Calculated properties

Calculations on Ba2O6SnZr (space group P4/mmm, #123) (+1% strain applied along the [100] axis) with r2SCAN yield a conduction-band effective mass of 0.33 m_0.

With PBE+D3, we obtain for CaMgPCl (space group R3m) a theoretical VBM–CBM gap of 1.91 eV.

Calculations on AgInNa2P2 (space group P-4m2, #115) with PBE yield an E_f of -0.25 eV/atom.

Calculations on NiSi2Ti (space group P4/mmm, #123) (-3% biaxial strain parallel to (001)) with PBE yield a cell volume per atom of 12.4 Å3/atom.